Computed values

| crystal | symmetry | system | method | calculated band gap [eV] |
|---|---|---|---|---|
| SnVMoS6 | P3m1 | at 2 GPa | rev-vdW-DF2 | 0.00 |